Calculated properties

We ran MACE-MPA-0 (machine-learned potential) on the (001) surface plane of SrPt4Ga2 (P42/mnm) (t_film = 6.0 Å) and found that its surface energy is 1.31 J/m^2.